DFT (r2SCAN) gives TiBi$_{2}$PbO$_{6}$ (R3) a c$_{13}$ of 56.86 GPa, a c$_{33}$ of 68.64 GPa, a c$_{44}$ of 20.35 GPa, a Poisson's ratio (Hill) of 0.432, a v$_{L}$ (polycrystal) of 3.425 km s⁻¹ and an isotropic aggregate V$_{S}$ of 1.186 km s⁻¹.